DFT results

SevenNet-0 (machine-learned potential) run on RuPdGe2 (space group P21) (remark: without LO-TO splitting) finished: highest phonon wavenumber at q = 0 (without LO–TO splitting) = 245 cm⁻¹
PET-OMat-S (machine-learned potential) run on ordered YHfZr₀.₅Ti₁.₅ (space group Fmm2, orthorhombic) finished: heat of formation = 0.16 eV atom⁻¹
r²SCAN+D3(BJ) run on ordered MoS₁.₂₅Te₀.₇₅ (space group P3m1, trigonal), vanadium at the Mo position (site 4 of 4), 1-in-16 replacement finished: cell parameter a = 3.287 Å, unit-cell edge length c = 26.12 Å, mean dopant-site bond length (CN = 6) = 2.662 Å, relative change in mean atomic volume = -0.458 %
PBEsol+U run on ordered Sn₀.₅Ge₁.₅SiN₄ (space group Pm, monoclinic), Al_Ge (site 1 of 3), 1-in-6 replacement (remark: doubtful: the moment doesn't fit the electron count, so bands are partly filled on this k-mesh) finished: total spin magnetic moment of the cell = 0.638 Bohr magnetons, largest local spin magnetic moment μ_spin = 0.178 Bohr magnetons
rev-vdW-DF2 run on HfSn₂S₅Se (space group Cm, monoclinic), sheet, thickness 1 layer finished: computed bandgap = 0.65 eV
RPBE run on HfNiSi, (110) film, ~10 Å thick, indexed on the ordered crystal's axes, outermost Hf replaced by V finished: CBM depth below vacuum = 4.42 eV
SevenNet-0 (machine-learned potential) run on ZrWMo₂Si₄ (space group Pmm2, orthorhombic), Sc_W, 1-in-4 replacement finished: substitution energy = -1.17 eV
PET-MAD-S 1.6 (machine-learned potential) run on SrAl₂Si₂ (space group P3̄m1, trigonal), Al_Si⁰, vs. pure elements, 30 atoms/cell finished: E_form = 1.24 eV